Simulation summary

RbTc2F11 [Ibam]
functional: r²SCAN
energy above hull (E_hull): 0.0 meV atom⁻¹
crystal binding energy relative to isolated atoms: 4.10 eV/atom
calculated density: 3.25 g/cm^3